Computed values

| crystal | symmetry | method | result |
|---|---|---|---|
| anti-CdI2-type Ti2O | P-3m1, no. 164 | DFT (r2SCAN) | rms displacement at 298 K (Ti, c) 0.058 Å; rms displacement at 298 K (Ti, perpendicular to c) 0.059 Å; rms displacement at 298 K (O, c) 0.063 Å; rms displacement at 298 K (O, perpendicular to c) 0.065 Å |
| Rb2Pd3S4 | Fmmm, no. 69 | DFT (r2SCAN) | rms displacement at 298 K (Rb, a) 0.180 Å; rms displacement at 298 K (Rb, b) 0.178 Å; rms displacement at 298 K (Rb, c) 0.177 Å; rms displacement at 298 K (Pd, a) 0.126 Å; rms displacement at 298 K (Pd, b) 0.110 Å; rms displacement at 298 K (Pd, c) 0.152 Å |
| LaAsTe | Pnma, no. 62 | r2SCAN+rVV10 | rms displacement at 298 K (Te, a) 0.092 Å; rms displacement at 298 K (Te, b) 0.085 Å; rms displacement at 298 K (Te, c) 0.090 Å |
| Ho2Cu(SO4)2(TeO3)2 | P-1, no. 2 | DFT (r2SCAN) | rms displacement at 298 K (Ho, a) 0.077 Å; rms displacement at 298 K (Ho, b) 0.075 Å; rms displacement at 298 K (Ho, c) 0.079 Å; rms displacement at 298 K (Cu, a) 0.072 Å; rms displacement at 298 K (Cu, b) 0.096 Å; rms displacement at 298 K (Cu, c) 0.089 Å |